DFT results

According to r2SCAN+rVV10, the reaction [C2H6N]* + Mo(CO)6 → [C2H6N]Mo(CO)5* + CO at a full inhibitor layer of bis(dimethylamino)dimethylsilane (bound by SiMe2(NMe2)2 → SiC4H12N* + C2H6N*; 1.1 per nm²) on bare TiN(100) (1.78 nm² cell) (remark: not checked against measurements; an unconfirmed saddle) has a transition-state energy relative to the separated reactants of 1.35 eV and an activation energy from the adsorbed state of 2.11 eV.
According to optB88-vdW//r2SCAN+rVV10, the reaction HfCl4 → HfCl3* + Cl* on amorphous HfO2 with 6.7 F per nm² (1.19 nm² cell) (remark: r2SCAN+rVV10 missed its lab check on barriers; a lower path may exist; an unconfirmed saddle; one patch of a glass that a learned potential made; the saddle may be that of another motion; the slab has a lower form) has a transition-state energy relative to the separated reactants of -1.16 eV.